DFT results

Within TASK, oxygen-vacancy–hydrogen complex near the interface of an amorphous Al₂O₃ film on amorphous In₃GaZn₂O₈ (0.4 Å deep in a-In₃GaZn₂O₈, measured from interface 1) (remark: one site in one model; the glass itself may hold the carrier; the passivant doesn't stay bonded at the defect; its depth differs with its charge; the same calculation in HSE06 missed its lab check) is found to have a +3/+1 trap level above the valence band edge of amorphous In₃GaZn₂O₈ of 1.54 eV.
Within HSE, an O vacancy near the interface of amorphous HfO2 on amorphous In3GaZn2O8 (4.0 Å into the amorphous In3GaZn2O8 from interface 1, at a site bonded to 3 In + 1 Zn) (remark: one site in one model; one charge is only metastable; the glass itself may hold the carrier; the defect moves or rebonds away from this site; not converged with the cell's size; a lower structure may be missing; this method missed its lab check) is found to have a +2/0 trap level above the valence band edge of amorphous In₃GaZn₂O₈ of 2.50 eV, a (+2/0) charge transition level below the CBM of amorphous In₃GaZn₂O₈ of -0.24 eV, a +2/0 trap level above the valence band edge of amorphous HfO₂ of 2.76 eV and a (+2/0) charge transition level below the CBM of amorphous HfO₂ of 2.80 eV.